According to DFT (PBEsol), a 6-atom Co cluster on bare TiN(111), ending in Ti (lowest heaped or upright form) (remark: the slab's magnetism may be an artefact) has a shortest Co-Co distance within the cluster of 2.21 Å, a shortest distance to a surface Ti atom of 2.34 Å, a net Bader charge on the cluster of -2.92 e, a net Hirshfeld spin moment on the cluster of 7.5 μB and an adhesion energy against the free cluster frozen in this shape (positive if bound) of 14.40 eV. At the r2SCAN+rVV10 level, 6-atom Co cluster on the clean buckled-dimer Si(100)-p(2×2) surface (lowest flat-lying form) (remark: an atom lies within the surface; its magnetic state differs between methods; the flat form isn't level) shows a shortest Co-Co distance within the cluster of 2.32 Å, a shortest distance to a surface Si atom of 2.22 Å, a net Hirshfeld spin moment on the cluster of 8.4 μB and an adhesion energy against the free cluster frozen in this shape (positive if bound) of 13.82 eV.